Formula	Space group	System	Method	Remark	Work function Φ [eV]
NbWS2Se2	Cm	2D form, 1-layer-thick film	LDA	doubtful	5.72